When NaLuO₂ (P6₃/mmc) is calculated with r2SCAN meta-GGA, the formation enthalpy is -3.0 eV/atom.

We ran r2SCAN meta-GGA on W₃Nb (Pmm2) (remark: doubtful) and found that its DOS near EF (about ±0.2 eV) is 0.689 states/eV per atom.

When KIn₂Cu₃P₂ (R3̄m) (at the lattice parameters of KNa₂Cu₃P₂) is calculated with r2SCAN meta-GGA, the DOS near EF (about ±0.2 eV) is 0.391 states/eV per atom.

We ran r2SCAN meta-GGA on V₄Co₄SiGe₃ (P4̄3m) and found that its lowest q = 0 optical phonon frequency ν_opt (minus sign if imaginary) is 153.6 cm^-1.